DFT results

With HSE, we obtain for PtY5Te4 (110) [#139] (8.9 Å film) a near-Fermi-level density of states (DOS, window half-width ≈ 0.2 eV) of 0.498 states/eV per atom.
Calculations on AgSr8 [#139] with MACE-MPA-0 (machine-learned potential) yield a B0 of 12 GPa.
With AM05, we obtain for the (110) surface of Y2Sc3 [I4/mmm] (9.5 Å film) a near-Fermi-level density of states (DOS, window half-width ≈ 0.2 eV) of 2.146 states/eV per atom.
Calculations on the (001) surface of NaCuF3 [Pnma] (5.4 Å film) with HSE yield an ionization potential of 7.94 eV.